DFT results

With HISS, we obtain for monoclinic Pd5Se(010) surface in C2/m, monoclinic (slab thickness = 8.7 Å) a calculated electronic band gap of 0.00 eV.